Simulation summary

* monoclinic PdSn3P4 (Pc): DFT (PBEsol) heat of formation -0.06 eV per atom
* triclinic ordered KSbS0.5Se1.5 (P1): DFT (PBEsol) heat of formation -0.69 eV per atom
* tetragonal Ta8Si (I4/mmm): AM05 (remark: doubtful: it includes the strain energy of another functional's geometry) heat of formation -0.09 eV per atom
* tetragonal HfZr4C4As (I4/mmm): DFT (PBEsol) heat of formation -0.78 eV per atom
* hexagonal HfTe (P6_3/mmc): DFT (PBEsol) heat of formation -0.67 eV per atom
* trigonal Ta4V6GaSi (P-3m1): DFT (LDA) (remark: doubtful: it includes the strain energy of another functional's geometry) heat of formation -0.25 eV per atom
* monoclinic Fe7Ni3 (C2/m): GAM (remark: doubtful: it includes the strain energy of another functional's geometry) heat of formation 0.07 eV per atom
* monoclinic CaFeNiSi2 (C2): DFT (PBEsol) heat of formation -0.62 eV per atom